At the rev-vdW-DF2 level, the SiHCl$_{3}$* → SiHCl$_{2}$* + Cl* step on PtSi(011) with Si termination, axes b < a < c, and 5.1 F per nm² preadsorbed (in-plane cell area 1.58 nm²) shows a length of the breaking Si-Cl bond in the transition state of 2.33 angstrom, an imaginary frequency of the transition state (magnitude, rigid slab) of 134 cm^-1, a q$_{Bader}$(ads) at the TS of -0.09 e and a ΔE$_{ZPE}$‡ for the forward reaction of -0.02 eV. At the rev-vdW-DF2 level, SiCl$_{2}$* → SiCl* + Cl* on Co/Si-terminated CoSi$_{2}$(110) shows a length of the breaking Si-Cl bond in the transition state of 2.61 angstrom, an imaginary frequency of the transition state (magnitude, rigid slab) of 107 cm^-1, a q$_{Bader}$(ads) at the TS of -0.36 e and a ΔE$_{ZPE}$‡ for the forward reaction of -0.03 eV. At the rev-vdW-DF2 level, the reaction SiH3Cl* → SiH3* + Cl* on Si-terminated IrSi(011) (axes b < a < c) precovered with 2.5 CH2CHCH2 per nm² (in-plane cell area 1.57 nm²) (remark: the saddle has no imaginary mode on a rigid slab; the layer rearranges into a higher form than its reference, and a lower one may exist; the saddle is mainly another motion than the bond's breaking; further bonds break past the saddle) shows a length of the breaking Si-Cl bond in the transition state of 2.10 angstrom, a q$_{Bader}$(ads) at the TS of 0.01 e and a ΔE$_{ZPE}$‡ for the forward reaction of -0.03 eV.